Computed values

Formula; Space group; System; Theory; Remark; N↑ − N↓ summed over all Ge atoms [electrons]; N↑ − N↓ summed over all Si atoms [electrons]
zinc-blende SiGe; F-43m; Vac_Ge center, atomically ordered alloy, nearly C_2v-symmetric defect with q = -3 and S = 1/2; PBEsol on HSE06 geometries; "a lower, rearranged state exists; the state is in doubt"; 0.40; 0.60